Simulation summary

At the PET-OMAD-S+D3(BJ) (machine-learned potential) level, Cd2Zn3S3Se2 in Imm2 (remark: without LO-TO splitting) shows a maximum zone-center phonon frequency (no LO-TO splitting) of 316 cm-1.
At the PET-MAD-S 1.6 (machine-learned potential) level, HgZn2Te3 in I-4m2 (remark: without LO-TO splitting) shows a maximum zone-center phonon frequency (no LO-TO splitting) of 184 cm-1.
According to MACE-MPA-0 (machine-learned potential), tetragonal CaRhNiSi2 in No. 119 (remark: without LO-TO splitting) has a maximum zone-center phonon frequency (no LO-TO splitting) of 310 cm-1.
At the PET-OMat-S (machine-learned potential) level, monoclinic Ca2N2I in No. 15 (remark: without LO-TO splitting) shows a maximum zone-center phonon frequency (no LO-TO splitting) of 1240 cm-1.